elementary step CH<sub>3</sub>CH(CH<sub>3</sub>)OH* → CH<sub>3</sub>CH(CH<sub>2</sub>)OH* + H* over Ru(0001) in the presence of 1.3 adsorbed PhEt molecules per nm², 1.59 nm² cell, PhEt: ethylbenzene
functional: harmonic transition-state theory on optB88-vdW//rev-vdW-DF2
remark: the same calculation in rev-vdW-DF2 missed its lab check on clean surfaces' barriers; may be too fast, as any rise to the separated fragments isn't counted
log10 of the forward rate constant in s⁻¹ at 200 °C: 4.7
log10 of the forward rate constant in s⁻¹ at 300 °C: 6.1
log10 of the forward rate constant in s⁻¹ at 400 °C: 7.0